* RhCoNi4Al6 (Pmm2), neutral Co-on-Al antisite (next to 6 Al, 2 Co, 4 Ni and 2 Rh), 24-atom cell: r2SCAN meta-GGA near-Fermi-level density of states (DOS, window half-width ≈ 0.4 eV) 0.456 states/eV per atom, DOS spin polarization near EF -12.78 %
* K2SO3 (potassium sulfite) (#164), K-site Ra (site 3 of 3), on 1 of 12 sublattice sites: MGGAC M_tot per cell 1.001 μ_B, largest single-site spin moment (m_max) 0.107 μ_B
* ordered Ta0.75Nb0.25CrB2 (#8): DFT (PBEsol) volume 9.7 Å³ per atom
* CoRu2Sc3 (#12), Ru-site Mo, on 1 of 8 sublattice sites: optPBE-vdW near-Fermi-level density of states (DOS, window half-width ≈ 0.4 eV) 0.719 states/eV per atom
* MgRh3Ti2 (#123), neutral Mg vacancy defect, 24-atom supercell, referenced to the pure elements: r2SCAN meta-GGA energy of formation 2.22 eV
* AuIn2SbSn2 (#166), neutral In vacancy defect, 24-atom supercell, referenced to the pure elements: DFT-LDA (remark: doubtful: it includes the strain energy of another functional's geometry) energy of formation 0.83 eV
* MnPRb (#129), neutral H interstitial, 24-atom simulation cell: HSEsol (remark: doubtful: the result may owe much to the strain of another method's geometry) M_tot per cell 27.11 μ_B, largest single-site spin moment (m_max) 3.347 μ_B
* Ge3Ta5Ti (#146): HSE06 hybrid DFT volume 17.9 Å³ per atom
* BaSeTe (#44), neutral Ba vacancy defect (next to 3 Se and 4 Te), 36-atom simulation cell: rev-vdW-DF2 near-Fermi-level density of states (DOS, window half-width ≈ 0.4 eV) 0.260 states/eV per atom
* Ca3In3PdSn2 (#189): SevenNet-l3i5 (machine-learned potential) softest optical mode frequency at q = 0 (negative if unstable) 44.51 cm⁻¹
* Cd3SeTe2 (#9), (010) face, 20.2-Å-thick slab: SOGGA (remark: doubtful: it includes the strain energy of another functional's geometry) surface energy γ 0.30 J/m2
* Sc2TiGa9 (P4/mmm), neutral Ga vacancy (site 2 of 4), 24-atom cell: r2SCAN meta-GGA average outward relaxation of the first-neighbor shell around the defect -0.039 Å, maximum change in position of a host atom 0.160 Å